First-principles data

r2SCAN meta-GGA gives HfTeS (Pnma) a net magnetic moment μ of 0.0 μB/atom.

r2SCAN meta-GGA gives NiScBC (P4/nmm) a net magnetic moment μ of 0.0 μB/atom.

r2SCAN+rVV10 predicts that CdMgCu2Ag2Si2Te8 (P1) has a net magnetic moment μ of 0.0 μB/atom.

r2SCAN+U gives VTi2O5 (C2/c) a net magnetic moment μ of 0.0 μB/atom.